Computed values

compound, space group, system, method, remark, isotropic ²³Na HFCC [MHz], ²³Na dipolar hyperfine coupling T (A∥ = a_iso + 2T) [MHz]
alpha-quartz SiO2, P3221, "Sn on Si's site next to interstitial Na, charge 0, spin 1/2, about C1 symmetry, nucleus: Na with 6 O at 2.19 to 2.42 Å, part of the defect, 2.89 Å from the atom with the most spin", DD-PBE0 on HSE06 geometries, the isotropic part lacks core polarization, 0.93, 0.37